Compound & Space group & Method & Remark & Result & experiment \\
\hline
In₅N₂PSbAs & Cm & PET-MAD-S 1.6 (machine-learned potential) & - & lowest zone-center optical phonon frequency (negative if imaginary) 45.72 cm-1 & - \\
Nb₂Ru & P3̄m1 & HSE06 hybrid DFT & - & electronic DOS in a window of about ±0.2 eV centered on the Fermi energy 0.324 states/eV per atom; VRH shear modulus G 107.7 GPa; E_Hill 281.0 GPa; elastic tensor component C11 374.6 GPa; elastic tensor component C12 157.6 GPa; elastic tensor component C13 185.7 GPa & - \\
YLaPdCu & F4̄3m & r2SCAN+SOC & - & electronic DOS in a window of about ±0.2 eV centered on the Fermi energy 0.693 states/eV per atom & - \\
Yb₂ScInO & P4/mmm & HSEsol & - & theoretical band gap 0.00 eV & - \\
SrGe₂BrCl₅ & Cm & DFT-LDA & - & electron band mass 0.72 m_0 & - \\
Ca₂BiSb₂ & Immm & SCAN & - & electronic DOS in a window of about ±0.2 eV centered on the Fermi energy 0.396 states/eV per atom & - \\
HfOI₂ & Cm & rVV10 & - & mean atomic volume 24.6 A^3/atom & - \\
InGa₅TlSb₇ & R3m & r2SCAN meta-GGA & without LO-TO splitting & maximum zone-center phonon frequency (no LO-TO splitting) 216 cm-1 & - \\
beryllia & F4̄3m & DFT (PBEsol) & - & average high-frequency dielectric constant 3.134; lattice thermal conductivity (κ_xx + κ_yy + κ_zz)/3 at room temperature 433.2 W/m-K; κ_l,avg (300 K, no isotope scattering) 444.5 W/m-K; zero-frequency electronic refractive index (directional average) 1.770; signed birefringence (n_ε − n_ω) 0.000 & BeO (P63mc): electronic permittivity 2.95 (square of refractive index), thermal conductivity 240 W/(m K) (substrate ceramic); BeO (bromellite (wurtzite type), P63mc): refractive index 1.719 (at 589 nm); BeO (bromellite, P63mc): size of the birefringence 0.015 (at 589 nm) \\
KCaScF₆ & P6̄ & DFT (PBEsol) & - & mean atomic volume 12.1 A^3/atom & - \\
Ta3NbRh4 & I4/mmm & HSE06 hybrid DFT & - & formation energy -0.60 eV atom⁻¹ & - \\
Cu₂CdSnTeS₃ & Cm & HISS & - & electron band mass 0.17 m_0 & - \\